formula  symmetry  system  method  remark  result
monoclinic HfO2  P21/c  interstitial O, charge -2, atom: Hf with 8 O at 2.05 to 2.36 Å, 2.1 Å from the defect  r2SCAN ΔSCF  such values missed their lab check, which had only other elements; the frozen core may make Hf's shifts 10 to 20% too large  ΔEB(Hf 4f) relative to the perfect crystal -0.64 eV; initial-state Hf 4f binding-energy shift with respect to the pristine crystal -0.57 eV; final-state contribution to the Hf 4f core-level shift relative to the perfect crystal -0.07 eV
clean rhodium (111) surface  -  reaction AlMe3 → AlMe2* + Me* (dissociative adsorption), 0.99 nm² simulation cell  rev-vdW-DF2//r2SCAN+rVV10  not checked against measurements; its electronic state is in doubt; r2SCAN+rVV10's magnetism here may be an artefact  adsorption energy before reaction (negative if bound) -2.20 eV; reaction energy relative to the separated reactants -2.23 eV